Simulation summary

1. SrCo2Al9 (space group I41/amd), (001) surface, no spin: DFT-r2SCAN surface formation energy 1.0 J/m^2
2. MgAlGe (space group P4/nmm): DFT-r2SCAN formation energy from the elements -0.1 eV/atom
3. TlBaNbO4 (space group P212121): DFT-r2SCAN compression modulus 50 GPa
4. orthorhombic bismuth tantalate, (010) face: DFT-r2SCAN (remark: may be polar) surface formation energy 1.6 J/m^2
5. Sc2Te3 (scandium(III) telluride) (space group #12): r2SCAN with spin-orbit coupling signed inversion gap at the r2SCAN level (positive if normal, negative if inverted) 0.04 eV
6. Ir3Si5 (space group #118): DFT-PBEsol density 10.48 g/cc, energy above the convex hull of competing phases 424 meV atom⁻¹, total density of states (TDOS) at EF 0.52 per eV per atom; vs expt.: Ir3Si5 (monoclinic, P21/c): density 10.17 g/cm³
7. In2AsSe (space group #123): DFT-r2SCAN compression modulus 67 GPa
8. ordered Mg0.75Zn0.25S (space group #215): DFT-r2SCAN calculated bandgap 3.6 eV
9. SrLaGaSnO6 (space group #7): DFT-HSE06 volume per atom 13 Å3/atom
10. MgCl2 (magnesium chloride) (space group #227), (311) face: DFT-r2SCAN surface formation energy 0.3 J/m^2
11. Zr3SnO8 (space group #3): a calculation of effective masses (r2SCAN on HSE06's structure, without spin-orbit coupling) m*_DOS,e 1.30 mₑ, hole density-of-states effective mass 7.22 mₑ, ⟨mh*⟩ 3.63 mₑ, smallest splitting between the lowest and next conduction bands near the conduction band minimum 0.78 eV, electron effective mass in the lightest direction 0.95 mₑ, electron effective mass in the heaviest direction 2.08 mₑ
12. AuScO2 (space group #166), temperature: 300: DFT-r2SCAN lattice thermal conductivity along the most conductive direction at 300 K (BTE, r2SCAN) 21.85 W/mK, lattice contribution to the thermal conductivity at 300 K (directional average, single isotope per element, r2SCAN + BTE) 17.58 W/mK, r2SCAN BTE 4ph share of heat-carrying phonon scattering at T = 300 K 13.4 %, phonon mean-free-path at a normalised accumulated thermal conductivity of 0.5 at 300 K (Peierls–Boltzmann equation, r²SCAN) 43.0 nm, lattice contribution to the thermal conductivity along a at 300 K (Boltzmann transport, r2SCAN functional) 15.43 W/mK, phonon thermal conductivity along b at 300 K from r²SCAN Boltzmann transport calculations 15.43 W/mK
13. VF2 (vanadium(II) fluoride) (space group #164), temperature: 300: Boltzmann equation in r2SCAN+U+rVV10 average phonon linewidth-to-frequency ratio at 300 K from r2SCAN+U+vdW 0.90 %, relative contribution of phonon coherences to the lattice thermal conductivity at 300 K (BTE, r2SCAN+U) 0.56 %
14. LiAg3Si2O6 (space group #7): r2SCAN+rVV10 volume per atom 12 Å3/atom
15. Ca2Th2N3 (space group #166), spin-orbit: if heavy: the Boltzmann equation for a metal (on r2SCAN's electron-phonon coupling, with PBEsol's spin-orbit correction) r2SCAN electron-phonon resistivity at 300 K, SOC-corrected where applicable 30.60 μΩ-cm, e-ph-limited resistivity at 300 K, minimised over current direction 20.98 μΩ-cm, maximum-to-minimum directional resistivity ratio 17.76, electronic mean free path ℓ at T = 300 K from r²SCAN, with any spin–orbit coupling correction included 10.7 nm, electron Drude lifetime τD at T = 300 K from r2SCAN, with spin–orbit correction if any 13.5 fs, r2SCAN resistivity of a square wire of width 8 nm at 300 K, including any spin-orbit correction 38.3 μΩ-cm
16. AgCuAl2Se4 (space group I-42m): AMSET without the carriers' screening of phonons (r2SCAN's bands fitted to HSE06's, with spin-orbit coupling) AMSET-calculated electron mobility μe at 600 K 166 cm² V⁻¹ s⁻¹, maximum n-type power factor at 600 K (AMSET) 5.6 μW/(cm K²), AMSET-predicted Seebeck coefficient α at 600 K for 10¹⁹ cm⁻³ electron doping -177 μV/K, zT_max (n-type, 600 K, assumed κ_lat) 0.27, electron drift mobility along the second-best axis at T = 600 K from AMSET 176 cm² V⁻¹ s⁻¹, polar optical phonon scattering rate of electrons in the pure crystal at 600 K 53.2 per ps
17. SrAlGeO3(BO3) (space group P-3), temperature: 300: Boltzmann equation in PET-MAD, on a structure that the potential relaxed and DFT didn't average phonon thermal conductivity at 300 K from Boltzmann transport with an ML potential 6.29 W/mK, BTE-calculated κ_latt in the direction of easiest heat flow at 300 K (ML interatomic potential) 7.98 W/mK, min. principal κL (300 K, BTE, MLIP) 2.91 W/mK, MLIP-based Boltzmann-transport lattice thermal conductivity anisotropy (highest/lowest direction) at 300 K 2.74, κL,avg (300 K, isotopically pure, BTE, MLIP) 6.40 W/mK, average phonon linewidth as a percentage of frequency at 300 K from a BTE calculation with a machine learning potential (MLP) 1.47 %
18. Ni2FeS3 (space group #20): DFT-r2SCAN maximum on-site magnetic moment 3.20 μ_B, saturation magnetisation μ_0M_s 0.00 T, energy change from FM to the most stable non-FM ordering -75.5 meV per magnetic atom
19. AlSi7C8 (space group #216): DFT-r2SCAN compression modulus 216 GPa
20. BeAl2S4 (space group #227), temperature: 300, grain: 20: Boltzmann equation in PET-MAD, on a structure that the potential relaxed and DFT didn't average phonon thermal conductivity at 300 K from Boltzmann transport with an ML potential 12.91 W/mK, BTE-calculated κ_latt in the direction of easiest heat flow at 300 K (ML interatomic potential) 12.91 W/mK, min. principal κL (300 K, BTE, MLIP) 12.91 W/mK, MLIP-based Boltzmann-transport lattice thermal conductivity anisotropy (highest/lowest direction) at 300 K 1.00, κL,avg (300 K, isotopically pure, BTE, MLIP) 13.01 W/mK, average phonon linewidth as a percentage of frequency at 300 K from a BTE calculation with a machine learning potential (MLP) 0.97 %
21. Sc2ZnAl (space group #225): r2SCAN+rVV10 volume per atom 19 Å3/atom
22. Ti2AlC (space group #194): DFT-r2SCAN modulus of rigidity 112 GPa, E 267 GPa; vs expt.: Ti2AlC (MAX phase, P63/mmc): Young's modulus 277 GPa; Ti2AlC (MAX phase, hexagonal, P63/mmc): shear modulus 119 GPa
23. BaSeF (space group #12): r2SCAN, from the optical spectrum intraband plasma frequency 2.76 eV
24. Pt2ThSe4 (space group #88), gap: G0W0, wavelength: 248, period: 100, width: 30, height: 150: Meep, on r2SCAN+rVV10 with the gap of G0W0@r2SCAN wire-grid polarisation extinction ratio for 248 nm light 47.4 dB, TM transmittance of the wire-grid polarizer at 248 nm 40 %